Calculated properties

According to r²SCAN+rVV10, the (331) surface of HfCu2Zn [Fm-3m] has a γ_surf of 2.24 J m-2. At the r²SCAN+rVV10 level, the (10-17) surface of beta-MoB2 shows a γ_surf of 3.22 J m-2. According to r²SCAN+rVV10, the (112) surface of LiSn3 [I4/mmm] has a work function φ of 3.97 eV. According to r²SCAN+rVV10, the (3 3 1) surface of LiRhIn2 intermetallic [Fm-3m, no. 225] has a γ_surf of 1.19 J m-2. According to r²SCAN+rVV10, the (21-30) surface of ReB2-type OsB2 has a γ_surf of 2.93 J m-2. According to r²SCAN+rVV10, strontium iridium germanide (SrIr2Ge2) [I4/mmm, no. 139] has a calculated VBM–CBM gap of 0.00 eV. According to r²SCAN, lanthanum magnesium germanide (LaMg2Ge2) [P4/mmm, no. 123] has a volume of 22.4 Å^3/atom. According to r²SCAN+rVV10, the (0 1 0) surface of tungsten osmium boride (W2OsB2) [Pnnm, no. 58] has a work function φ of 5.21 eV. According to r²SCAN, lithium nickel silicide (LiNi2Si) [Fm-3m, no. 225] has a volume of 10.3 Å^3/atom. At the r²SCAN+rVV10 level, the (0 1 0) surface of BaRhIn2 intermetallic [Cmcm, no. 63] shows a γ_surf of 0.83 J m-2. According to GW (G₀W₀@r²SCAN), TaBO4 [I41/amd] has a calculated VBM–CBM gap of 5.62 eV. According to r²SCAN+rVV10, Pa3Al [I4/mmm] has a heat of formation of -0.12 eV per atom.